{"formula": "ZnMn2Cr", "sg": "P4/mmm, #123", "xc": "r2SCAN", "Cr local moment [μB]": -2.97, "Mn local moment [μB]": 3.72, "Zn local moment [μB]": -0.07}
{"formula": "OsCeGeH2", "sg": "Cmcm, #63", "xc": "r2SCAN", "Ce local moment [μB]": 0.77}
{"formula": "Pt5Fe", "sg": "C2/m, #12", "xc": "r2SCAN", "Fe local moment [μB]": 3.49}
{"formula": "CaPuO8Se2", "sg": "P-1, #2", "xc": "r2SCAN", "Pu local moment [μB]": 1.64}
{"formula": "Y3Co6Ga2", "sg": "Im-3m", "xc": "r2SCAN", "Y local moment [μB]": -0.13, "Co local moment [μB]": 1.50, "Ga local moment [μB]": -0.04}
{"formula": "Cr2Nb4C3P3", "sg": "C2/c, #15", "xc": "r2SCAN", "Cr local moment [μB]": 2.14}
{"formula": "Pd7MnSb2", "sg": "I4/mmm, #139", "xc": "r2SCAN", "Mn local moment [μB]": 4.26}
{"formula": "EuBaLiO3", "sg": "Cmcm, #63", "xc": "r2SCAN", "Eu local moment [μB]": 5.98}